Calculated properties

formula	symmetry	system	theory	remark	result	measured
stannite Cu₂HgGeS₄	-	-	HSE	-	calculated band-gap energy 1.12 eV	Cu2HgGeS4 (high-temperature orthorhombic, Pmn21): band gap = 1.6 eV
VCr7	I4/mmm	-	GGA-PBEsol	-	incompressibility 272 GPa	-
GeSi5	I-4m2	-2% uniaxial strain along [110]	GGA-PBEsol	without LO-TO splitting	highest-frequency Γ mode without LO–TO splitting 500 1/cm	-
L10 VPt	-	+4.5% biaxial strain parallel to (100)	vdW-DF2	without LO-TO splitting	highest-frequency Γ mode without LO–TO splitting 147 1/cm	-
PbGe₅Si₂	#156	-	GGA-PBEsol	-	frequency of the lowest Γ-point optical mode (negative values denote imaginary frequencies) 29.56 1/cm	-
SrCu5	F-43m	-	r²SCAN	without LO-TO splitting	highest-frequency Γ mode without LO–TO splitting 253 1/cm	-
cadmium magnesium oxide Cd₂Mg₅O₇	#160	-	GGA-PBEsol	-	effective mass of electrons 0.29 m_0	-
ordered GaAs₀.₅Sb₀.₅	#166	-	PET-OMAD-S (machine-learned potential)	-	frequency of the lowest Γ-point optical mode (negative values denote imaginary frequencies) 69.36 1/cm	-
ordered CaTe₀.₂Se₀.₈	#71	-	GGA-PBEsol	-	E_form -1.96 eV/atom	-
SrCa₃Te₂S₂	#65	+0.75% biaxial strain parallel to (001)	AK13	-	average ε_∞ 4.595; directionally averaged long-wavelength refractive index 2.143	-
Lu2Al2GaN5	R-3m	-1.2% uniaxial strain along [1-100]	r²SCAN	-	mean atomic volume 10.5 Å3/atom	-
RuPt3Ni2	P3m1	-	r²SCAN	-	crystal density 16.14 g/cm3; average distance from each atom to its closest neighbor 2.592 Å; unit-cell edge length a 2.711 Å; length of lattice vector c 12.99 Å; average distance from the Pt site to its 12 nearest neighbors 2.730 Å	-
NiIn₂SnBi intermetallic	#156	-	revTPSS	-	DOS near E_F (about ±0.2 eV) 0.499 states/eV per atom	-
h-boron nitride	#194	+1.5% axial strain in the [11̄00] direction	RS-DDH	-	calculated band-gap energy 6.20 eV	unstrained BN (hexagonal, P63/mmc): band gap = 6.4 eV (approximate)
HfMoCu intermetallic	#129	-	PET-OMat-S (machine-learned potential)	-	E_form -0.17 eV/atom	-
TiVCo2Bi2	P-4m2	on the lattice of TiVCo2Sb2	GGA-PBEsol	without LO-TO splitting	highest-frequency Γ mode without LO–TO splitting 277 1/cm	-
Cd4Zn3S6Se	R3m	-1% biaxial strain in the (0001) plane	HSE	-	mean atomic volume 23.2 Å3/atom	-
Y₃ZnAlIn intermetallic	#139	-	PET-OMat-S (machine-learned potential)	-	mean atomic volume 24.3 Å3/atom	-
Sc₂AgP₂O	#12	-	r²SCAN	-	E_form -1.67 eV/atom	-
vanadium tungsten carbide V₂W₃C₅	#38	-	HSE	-	DOS near E_F (about ±0.2 eV) 0.479 states/eV per atom	-
lithium cobalt oxide Li₃CoO₄	#65	-	GGA-PBEsol	not the ground state	Debye temperature Θ_D from the average sound velocity 702.3 K	-
PbB₂HfS₆	#148	-	MACE-MPA-0 (machine-learned potential)	-	incompressibility 56 GPa	-
In4GaAsSb4	R3m	at 6 GPa	HSE	-	mean atomic volume 29.4 Å3/atom	-
CoV intermetallic	#123	-	r²SCAN	-	DOS near E_F (about ±0.4 eV) 1.120 states/eV per atom	-
La₂Pd₂GeAs	#187	at a pressure of 4 GPa	r²SCAN+D3(BJ)-ATM+SOC	-	DOS near E_F (about ±0.2 eV) 0.559 states/eV per atom	-
CdAlSiN3	P21	-	r²SCAN+rVV10	-	mean atomic volume 11.3 Å3/atom	-
LaMn2Ga2	I4/mmm	-	GGA-PBEsol	not the ground state	incompressibility 85 GPa	-
BaCuPF	#129	-	HSE	-	incompressibility 63 GPa	-
As₂O₂Se	#139	-	HSE	doubtful	calculated smallest direct gap 1.265 eV	-
Cs₂ScO₆Cl	#225	-	GGA-PBEsol	-	E_form -0.76 eV/atom	-
Mg3Sc3Zn2Al	P-62m	-	HSEsol	-	frequency of the lowest Γ-point optical mode (negative values denote imaginary frequencies) 97.48 1/cm	-
titanium indium silicide Ti₃InSi₂	#123	-	GGA-PBEsol	-	DOS near E_F (about ±0.2 eV) 0.652 states/eV per atom; elastic stiffness coefficient c11 229.0 GPa; elastic stiffness coefficient c12 56.19 GPa; elastic stiffness coefficient c13 97.69 GPa; elastic stiffness coefficient c33 217.9 GPa; elastic stiffness coefficient c44 74.48 GPa	-